DFT results

## In1 Ni4 Pd1 [#216], gallium at the indium position, on 1 of 4 sublattice sites
r2SCAN+SOC results
substitution energy E_sub: 0.2 eV